Task: estimate the r²SCAN result for Al7Bi3As2Sb2 (R3m, #160).
Answer: volumetric mass density 5.017 g/cc, ⟨dNN⟩ 2.603 Å, lattice parameter along the a axis 4.321 Å, cell length c 74.25 Å and mean distance d_avg of the 4 nearest atoms from the Al site 2.650 Å